Calculated properties

formula  symmetry  functional  atomic volume [Å³/atom]
YRu$_{3}$P$_{4}$  #11  r²SCAN+rVV10  15.2